## TiC (Fm-3m), (211) surface, 15.9 Å slab, relaxed in the 1×1 cell, a cut that shares one atomic plane's atoms between the two sides, with C outermost on one side and Ti on the other, on the side cut with C outermost, for the outermost C atom
r2SCAN results
remark: may depend on the slab's thickness; r2SCAN probably overstates the clean faces' magnetism; the clean faces are a reconstruction, which may need heat to form
outward displacement from the bulk site: -0.32 Å
lateral displacement from the bulk site: 1.82 Å
Bader charge: -0.77 e
shortest C-C distance: 1.286 Å
atomic magnetic moment: 0.00 μB

## thermal atomic layer deposition of rhodium from [Rh(C2H4)2(acac)] and O3 on the Rh(100) surface, doses: 10 Pa for 2 s then 100 Pa for 10 s, with 5 s purges, acac: acetylacetonate
a mean-field microkinetic model on optB88-vdW//rev-vdW-DF2 (worse than guessing on published processes) results
remark: this model missed its lab check; the model has no sink for the precursor's carbon, so any that stays limits growth; saturation is unsure, as dense layers rebuild the surface
lowest temperature of the ALD window (scanned from 50 to 400 °C): 100 °C

## amorphous HfO2 with 6.7 F per nm², ligand transfer F* + HI → I* + HF, which hands I to a top Hf atom (originally bonded to 5 F and 1 O), 1.19 nm² cell
rev-vdW-DF2//r2SCAN+rVV10 results
remark: r2SCAN+rVV10 missed its lab check on barriers; a more strongly bound state lies off this path; one patch of a glass that a learned potential made; the barrier may be largely the molecule's release from another site; the products lie above the transition state; the saddle covers only part of the step; the surface is metastable, as it has a lower form
overall barrier (largest rise from any state to a later one, desorption included): 0.82 eV

## hexagonal vanadium mononitride (P-6m2), K diffusion via vacancies, V-site substitutional–vacancy pair, vacancy also on the V site
PBEsol on r2SCAN geometries results
remark: not checked against measurements; a structure wasn't relaxed in its final electronic state
solute-vacancy binding energy (positive if they attract): 1.17 eV

## polar orthorhombic (Pca21) HfO2 with Lu on 6.25% of the cation sites and compensating vacancies on 1.56% of the O sites, polar-phase (001) in-plane lattice, ε_∥ = -2%, this phase in its lowest-energy epitaxial orientation, single quasirandom Hf30Lu2O63 supercell
r2SCAN+rVV10 results
effective coordination number of Lu: 6.3
mean bond length of Lu: 2.213 Å
effective coordination number of Hf: 6.7
mean bond length of Hf: 2.127 Å
effective coordination number of O: 3.4
mean bond length of O: 2.129 Å

## the reaction IrF5* → IrF4* + F* on Ir(100)
rev-vdW-DF2 results
remark: this method missed its lab check
activation barrier from the adsorbed reactant: 0.45 eV

## MoN(CO)2* → Mo(CO)2* + N* on the Mo/N-terminated β-Mo2N(001) surface
harmonic transition-state theory on RPBE//rev-vdW-DF2 results
log10 of the forward rate constant in s⁻¹ (200 °C): 5.2
log10 of the forward rate constant in s⁻¹ (300 °C): 6.7
log10 of the forward rate constant in s⁻¹ (400 °C): 7.7

## the reaction (CH3)2NNH2* → N(CH3)2* + NH2* on Ru(0001) precovered with 5.9 CH3 per nm², 1.02 nm² cell
optB88-vdW//rev-vdW-DF2 results
remark: the same calculation in rev-vdW-DF2 missed its lab check on clean surfaces' barriers; any barrier to entering the layer is left out
energy of the transition state relative to the gas-phase reactant: -0.72 eV

## polar orthorhombic (Pca21) HfO2 with Y on 12.5% of the cation sites, Ti on 6.25% of the cation sites and compensating vacancies on 3.12% of the O sites, stress-free, one quasi-random Hf26Y4Ti2O62 cell, uniform polarization reversal with oxygen crossing the cation planes, through Pbcm
r2SCAN results
remark: not checked against measurements; the polar phase is strongly distorted
switching barrier: 159.2 meV per formula unit
energy of the reversed state relative to the start, with the dopants left in place: 35.3 meV per formula unit
spontaneous polarization (half the charge switched along c): 71.1 μC/cm²

## Ti2N (P42/mnm), He trapped at a vacancy of N, He next to 4 Ti
r2SCAN results
remark: not checked against measurements
binding energy of interstitial He to the vacancy (positive if they attract, without zero-point energy): 0.40 eV
binding energy of interstitial He to the vacancy (positive if they attract, with zero-point energy): 0.39 eV

## 4H-SiC (P63mc), Cl on C's site next to interstitial F, on the quasi-cubic site of C, net spin 0 μB at charge +2 and 1 μB at charge +1
HISS results
remark: such values missed their lab check
emission width at 0 K (electron capture at charge +2): 0.28 eV
emission width at 0 K (hole capture at charge +1): 0.49 eV

## polar orthorhombic (Pca21) HfO2 with Eu on 6.25% of the cation sites and compensating vacancies on 1.56% of the O sites, 0 GPa, one Hf30Eu2O63 quasirandom supercell, spatially uniform +P to −P switching, cross-plane oxygen motion through Pbcm
r2SCAN results
remark: not checked against measurements
switching barrier: 169.9 meV per formula unit
energy of the reversed state relative to the start, with the dopants left in place: 4.2 meV per formula unit
spontaneous polarization (half the charge switched along c): 68.2 μC/cm²